* hydroxylated (-111) surface of monoclinic HfO2 with 2.3 terminal and 2.3 bridging OH groups per nm², Sn atom (in C4H13N2OSn; bonded to 2 N and O, and to 2 O of the surface) of the adsorbed product of the step O-Sn(NMe2)3* + H2O → O-Sn(NMe2)2(OH)* + HNMe2 (earlier: Sn(NMe2)4 binds at O-H and loses NMe2 as HNMe2), surface coverage 0.76 nm⁻²: PBEsol ΔSCF on r²SCAN+rVV10 geometries (remark: not checked against measurements; the product may have lower forms) core-level Sn 3d5/2 binding-energy shift (relative to Sn bonded to 4 N in gaseous Sn(NMe2)4) 0.09 eV